Calculated properties

Bi in Ag at 900 K; r²SCAN; grain boundary segregation free energy: -0.262 eV; segregation energy at the most favorable site: -0.623 eV; ΔV per solute atom: 12.8 Å3
Pd in Cu at 550 K; r²SCAN; grain boundary segregation free energy: -0.191 eV; segregation energy at the most favorable site: -0.374 eV; ΔV per solute atom: 4.03 Å3
I in the Cu matrix (T = 650 K); r²SCAN; grain boundary segregation free energy: -1.26 eV; segregation energy at the most favorable site: -1.49 eV; ΔV per solute atom: 16.4 Å3
I in the Ag matrix (T = 500 K); r²SCAN; grain boundary segregation free energy: -0.677 eV; segregation energy at the most favorable site: -0.850 eV; ΔV per solute atom: 17.1 Å3
Sr in the Al matrix (T = 600 K); r²SCAN; grain boundary segregation free energy: -1.68 eV; segregation energy at the most favorable site: -2.55 eV; ΔV per solute atom: 25.8 Å3
Na in the Cu matrix (T = 600 K); r²SCAN; grain boundary segregation free energy: -0.753 eV; segregation energy at the most favorable site: -0.889 eV; ΔV per solute atom: 7.10 Å3